[VASP (PBEsol with hybrid band edges)] 4H-SiC crystal grown in hydrogen (10^−1 bar, 2200 °C, anion share 1) with Al incorporated at 10^20.1 cm⁻³ and then heat-treated at 1200 °C (remark: hydrogen from H2 or its compound with the anion, whichever gives it the lower chemical potential): log10 of the hole concentration in cm⁻³ = 17.72, EA − EV = 0.354 eV, log₁₀(solubility/cm⁻³) = 20.36, supersaturation Δμ = -0.206 eV